{"formula": "low-density non-crystalline InGaZnO₄ (mass density 5.53 g/cm³)", "case": "O atom (bonded to 2 In and 1 Ga; 2.64 Å from the defect) at an O vacancy holding one H (charge +1; as H on metal; the missing O was bonded to 1 In and 2 Ga; nearest metals Ga at 1.8 Å, Ga at 1.8 Å, In at 2.2 Å, Zn at 3.4 Å and In at 3.4 Å)", "xc": "HSE06 on r2SCAN geometries", "remark": "such values missed their lab check; a learned potential made the glass", "electric quadrupole coupling constant C_Q of the O-17 nucleus [MHz]": 5.44}